Calculated properties

[HSE06 ΔSCF on r2SCAN+rVV10 geometries] non-crystalline HfO2 carrying 6.7 OH per nm² of surface, C atom (in C5HF6O2; bonded to 3 F and C; one of 2 alike) of reacted hexafluoroacetylacetone (enol) (split into C5HF6O2 (on Hf) and H (on O)), coverage 0.84 per nm² (remark: not checked against measurements; one small patch, and a learned potential made the glass; other products may be lower): core-level C 1s binding-energy shift relative to C bonded to 3 F and C in gaseous Hhfac, a mean over 2 such atoms = -2.00 eV
[RPBE ΔSCF on r2SCAN+rVV10 geometries] bare Mo(110) surface, C atom (in C8H20N2Si; bonded to 3 H and C; 4.0 Å above the adsorbate-free surface's top heavy atom; one of 2 alike) of reacted SiH2(NEt2)2 (split into C8H21N2Si (on Mo) and H (on Mo)), coverage 0.65 per nm² (remark: not checked against measurements; other products may be lower): core-level C 1s binding-energy shift (relative to C bonded to 3 H and C in gaseous SiH2(NEt2)2, after adding the adsorbate-free surface's work function) = -1.03 eV
[PBEsol ΔSCF on r2SCAN+rVV10 geometries] a-SiO2 carrying 2.1 trimethylsilyloxy groups and 2.1 OH per square nanometre, C atom (in C2H4O; bonded to H, O and C, and to C of the surface) of reacted MeCHO (turned into C3H7O (with CH3 from the slab, on Si)), coverage 0.69 per nm² (remark: not checked against measurements; one small patch, and a learned potential made the glass; the surface is metastable, as it has a lower form; other products may be lower): core-level C 1s binding-energy shift (relative to C bonded to H, O and C in gaseous MeCHO) = -2.72 eV
[HSE06 ΔSCF on r2SCAN+rVV10 geometries] beta-Si3N4 (0001) (clean surface), C atom (in C12H9Co2O6; bonded to O and Co; C-O 1.23 Å, C-Co 1.66 Å) of reacted dicobalt hexacarbonyl tert-butylacetylene (split into C12H9Co2O6 (on N and Si) and H (on N)), coverage 0.67 per nm² (remark: not checked against measurements; the surface is metastable, as it has a lower form; other products may be lower; less sure, as electrons probably drifted into a level that the hole pulls down): core-level C 1s binding-energy shift (relative to C bonded to O and Co in gaseous CCTBA, a mean over 6 such atoms) = -1.50 eV
[HSE06 ΔSCF on r2SCAN+rVV10 geometries] α-Al2O3 (0001) (hydroxylated, bridging OH: 15.3 nm⁻²), C atom (in C4FeO4; bonded to O and Fe; C-O 1.15 Å, C-Fe 1.75 Å; one of 2 alike) of the adsorbed product of the step Fe(CO)5 → Fe(CO)4* + CO, coverage 0.73 per nm² (remark: not checked against measurements; the product may have lower forms; less sure, as electrons probably drifted into a level that the hole pulls down): core-level C 1s binding-energy shift (relative to C bonded to O and Fe in gaseous Fe(CO)5, a mean over 5 such atoms) = -2.67 eV
[PBEsol ΔSCF on r2SCAN+rVV10 geometries] bare W(110) surface, C atom (bonded to H and 2 C, and to W of the surface) of intact adsorbed HfCp(NMe2)3, coverage 0.88 per nm² (remark: not checked against measurements; partly dissociated, with a bond stretched by over 18%): core-level C 1s binding-energy shift (relative to C bonded to H, 2 C and Hf in gaseous HfCp(NMe2)3, after adding the adsorbate-free surface's work function) = -0.76 eV
[r2SCAN ΔSCF on r2SCAN+rVV10 geometries] bare monoclinic ZrO2(-111), C atom (in C6H18HfN3; bonded to 3 H and N; one of 6 alike) of the adsorbed product of the step Hf(NMe2)4 → Hf(NMe2)3* + NMe2*, coverage 0.75 per nm² (remark: not checked against measurements; the product may have lower forms): C 1s CLS referenced to C bonded to 3 H and N in free Hf(NMe2)4, average of 8 like atoms = -0.13 eV, initial-state contribution to the C 1s core-level binding-energy shift relative to C bonded to 3 H and N in gaseous Hf(NMe2)4, averaged over 8 such atoms = 0.78 eV, ΔEFS for C 1s relative to C bonded to 3 H and N in gaseous Hf(NMe2)4, mean of 8 such atoms = -0.91 eV
[PBEsol ΔSCF on r2SCAN+rVV10 geometries] bare Ru(0001) surface, C atom (bonded to O and Co; one of 2 alike) of intact adsorbed dicobalt hexacarbonyl tert-butylacetylene, coverage 0.63 per nm² (remark: not checked against measurements; partly dissociated, with a bond stretched by over 18%): core-level C 1s binding-energy shift (relative to C bonded to O and Co in gaseous CCTBA, a mean over 6 such atoms, after adding the adsorbate-free surface's work function) = -2.17 eV
[r2SCAN ΔSCF on HSE06 geometries] atomistic model 4 of SiO2 on the basal planes of 4H-SiC, C atom (bonded to 1 C at 1.65 Å and 3 Si at 1.91 to 1.94 Å; 1.3 Å from the defect's centre; 1.3 Å into the 4H-SiC from the interface at the Si face (0001) of 4H-SiC) at a regular C-C bond with added O (charge 0; 0.5 Å into the 4H-SiC from the interface at the Si face (0001) of 4H-SiC) in a stack (remark: atoms' shifts narrowly missed their lab check; one small model of the interface; a bond of the stack has broken; the named bond stays whole, and another breaks): C 1s binding energy shift with respect to the average in the interior of defect-free 4H-SiC = 0.66 eV
[RPBE ΔSCF on r2SCAN+rVV10 geometries] bare Ir(111) surface, C atom (bonded to 3 H and N; one of 4 alike) of intact adsorbed SiMe2(NMe2)2, coverage 0.98 per nm² (remark: not checked against measurements): vacuum-referenced C 1s binding-energy shift (work function of the adsorbate-free surface added) vs. gas-phase SiMe2(NMe2)2 (C bonded to 3 H and N) = -0.10 eV
[HSE06 ΔSCF on r2SCAN+rVV10 geometries] bare, unpassivated (10-10) GaN, C atom (in CH3; bonded to 3 H, and to Ga of the surface) of reacted Pt(MeCp)Me3 (split into C8H13Pt (on Ga and N) and CH3 (on Ga)), coverage 1.01 per nm² (remark: not checked against measurements; other products may be lower): core-level C 1s binding-energy shift (relative to C bonded to 3 H and Pt in gaseous Pt(MeCp)Me3) = -0.88 eV
[PBEsol ΔSCF on r2SCAN+rVV10 geometries] bixbyite In2O3 exposing an adsorbate-free (111) plane, C atom (bonded to 2 H, N and C; C-N 1.48 Å, C-C 1.52 Å) of intact adsorbed Hf(NEtMe)4, coverage 0.56 per nm² (remark: not checked against measurements): C 1s chemical shift referenced to the carbon atom bonded to 2 H, N and C in the free tetrakis(ethylmethylamido)hafnium molecule = 0.27 eV
[r2SCAN ΔSCF on r2SCAN+rVV10 geometries] clean Ge(100)-p(2×2) surface with asymmetric dimers, C atom (bonded to H, 2 C and Ru; one of 9 alike) of intact adsorbed RuCp2, coverage 0.78 per nm² (remark: not checked against measurements; partly dissociated, with a bond stretched by over 18%): core-level C 1s binding-energy shift (relative to C bonded to H, 2 C and Ru in gaseous RuCp2) = -0.39 eV, initial-state part of the C 1s shift (relative to C bonded to H, 2 C and Ru in gaseous RuCp2) = 1.36 eV, final-state (screening) part of the C 1s shift (relative to C bonded to H, 2 C and Ru in gaseous RuCp2) = -1.75 eV
[HSE06 ΔSCF on r2SCAN geometries] 4H-SiC [P6_3mc, No. 186], substitutional Be on the C site, 4H polytype, charge +4, on the C site with 4 Si at 1.89 Å, atom: C with 1 Be at 1.83 Å and 4 Si at 1.86 to 2.00 Å, 1.8 Å from the defect (remark: such values missed their lab check): C 1s core-level shift relative to the same site in the perfect crystal = 2.46 eV, ΔEB(C 1s) relative to the perfect-crystal C site average = 2.44 eV
[RPBE ΔSCF on r2SCAN+rVV10 geometries] (111) surface of platinum with 25% of its fcc hollows occupied by oxygen in a 2×2 superstructure, C atom (in C9H9O3Ru; bonded to O and Ru, and to Pt of the surface; C-O 1.17 Å, C-Ru 2.18 Å, C-surface Pt 2.02 Å) of the adsorbed product of the step Ru(dmbd)(CO)3 → C9H9O3Ru* + H* (Ru(dmbd)(CO)3 dissociates at a C-H bond of one of the diene's methyls; dmbd = 2,3-dimethylbutadiene), coverage 0.94 per nm² (remark: not checked against measurements; the program warned about the relaxation's electronic state; the product may have lower forms): chemical shift ΔEb of the C 1s photoelectron line, aligned to vacuum by adding the pre-adsorption work function and referred to C attached to O and Ru in gas-phase Ru(dmbd)(CO)3 = -1.70 eV
[PBEsol ΔSCF on r2SCAN+rVV10 geometries] clean diamond C(100)(2×1), symmetric-dimer reconstruction, C atom (in CH2AlCl; bonded to 2 H and Al, and to C of the surface) of reacted AlMe2Cl (split into CH2AlCl (on C), CH3 (on C) and H (on C)), coverage 0.99 per nm² (remark: not checked against measurements; other products may be lower): ΔBE(C 1s) vs. C bonded to 3 H and Al in AlMe2Cl(g) = -0.61 eV
[HSE06 ΔSCF on r2SCAN+rVV10 geometries] hydroxylated hexagonal La2O3(0001) (10.0 OH/nm²), C atom (in C2H6Al; bonded to 3 H and Al; one of 2 alike) of the adsorbed product of the step O-H* + AlMe3 → O-AlMe2* + CH4, coverage 0.83 per nm² (remark: not checked against measurements; one of several forms of this termination; the surface is metastable, as it has a lower form; the product may have lower forms; a little less sure, as it converged slowly): C 1s core-level shift (CLS) referenced to C coordinated by 3 H and Al in the free AlMe3 molecule = -2.20 eV
[HSE06 ΔSCF on r2SCAN+rVV10 geometries] bare, unpassivated (10-10) AlN, C atom (bonded to 3 C and Ru; one of 2 alike) of intact adsorbed Ru(EtCp)2, coverage 0.59 per nm² (remark: not checked against measurements; partly dissociated, with a bond stretched by over 18%): core-level C 1s binding-energy shift (relative to C bonded to 3 C and Ru in gaseous Ru(EtCp)2) = -0.46 eV
[r2SCAN ΔSCF on r2SCAN+rVV10 geometries] bare Co(0001) surface, C atom (bonded to H and 2 C; one of 5 alike) of intact adsorbed MgCp2, coverage 1.19 per nm² (remark: not checked against measurements; partly dissociated, with a bond stretched by over 18%; at best metastable, as a reacted form is lower): core-level C 1s binding-energy shift (relative to C bonded to H, 2 C and Mg in gaseous MgCp2, after adding the adsorbate-free surface's work function) = -0.72 eV, initial-state part of the C 1s shift (relative to C bonded to H, 2 C and Mg in gaseous MgCp2, after adding the adsorbate-free surface's work function) = 1.73 eV, final-state (screening) part of the C 1s shift (relative to C bonded to H, 2 C and Mg in gaseous MgCp2, after adding the adsorbate-free surface's work function) = -2.45 eV
[r2SCAN ΔSCF on r2SCAN+rVV10 geometries] hydroxylated wurtzite ZnO(0001), with 5.6 bridging OH per nm², C atom (in C6H15InN; bonded to 3 H and N; one of 2 alike) of the adsorbed product of the step O-H* + InMe2(dmp) → O-InMe(dmp)* + CH4 (dmp = 3-dimethylaminopropyl), coverage 0.92 per nm² (remark: not checked against measurements; the slab has an unscreened polarization field; the product may have lower forms): core-level C 1s binding-energy shift (relative to C bonded to 3 H and N in gaseous InMe2(dmp)) = -2.28 eV, initial-state part of the C 1s shift (relative to C bonded to 3 H and N in gaseous InMe2(dmp)) = -1.13 eV, final-state (screening) part of the C 1s shift (relative to C bonded to 3 H and N in gaseous InMe2(dmp)) = -1.15 eV
[PBEsol ΔSCF on r2SCAN+rVV10 geometries] bare MgO(100), C atom (bonded to 3 H and N; one of 4 alike) of intact adsorbed W(NtBu)2(NMe2)2, coverage 0.57 per nm² (remark: not checked against measurements): ΔBE C 1s (ref. C bonded to 3 H and N in gaseous W(NtBu)2(NMe2)2) = -1.08 eV
[r2SCAN ΔSCF on r2SCAN+rVV10 geometries] non-crystalline InGaZnO4 carrying 6.9 OH per nm² of surface, C atom (in C5H14NOSn; bonded to 3 H and C; one of 2 alike) of the adsorbed product of the step O-Sn(iPr)(NMe2)2* + H2O → O-Sn(iPr)(NMe2)(OH)* + HNMe2 (earlier: Sn(iPr)(NMe2)3 binds at O-H and loses NMe2 as HNMe2), coverage 0.86 per nm² (remark: not checked against measurements; one small patch, and a learned potential made the glass; the surface is metastable, as it has a lower form; the product may have lower forms): core-level C 1s binding-energy shift (relative to C bonded to 3 H and C in gaseous Sn(iPr)(NMe2)3) = -0.50 eV, initial-state part of the C 1s shift (relative to C bonded to 3 H and C in gaseous Sn(iPr)(NMe2)3) = 0.20 eV, final-state (screening) part of the C 1s shift (relative to C bonded to 3 H and C in gaseous Sn(iPr)(NMe2)3) = -0.70 eV
[RPBE ΔSCF on r2SCAN+rVV10 geometries] bare Ta(110) surface, C atom (in CH3; bonded to 3 H, and to 3 Ta of the surface; one of 2 alike) of reacted InMe3 (split into CH3In (on Ta) and 2 × CH3 (on Ta)), coverage 0.81 per nm² (remark: not checked against measurements; other products may be lower): chemical shift ΔEb of the C 1s core level, vacuum-referenced by adding the adsorbate-free surface's work function, relative to C bound to 3 H and In in an isolated In(CH3)3 molecule = -0.47 eV
[PBEsol ΔSCF on r2SCAN+rVV10 geometries] anatase TiO2(001) hydroxylated to 4.7 terminal OH groups/nm², C atom (in C8H20N2Ti; bonded to 3 H and C; one of 4 alike) of the adsorbed product of the step O-H* + O-Ti(NEt2)3* → (O)2Ti(NEt2)2* + HNEt2 (earlier: Ti(NEt2)4 binds at O-H and loses NEt2 as HNEt2), coverage 0.78 per nm² (remark: not checked against measurements; the real surface's full reconstruction is left out; the product may have lower forms): core-level C 1s binding-energy shift (relative to C bonded to 3 H and C in gaseous Ti(NEt2)4) = 0.22 eV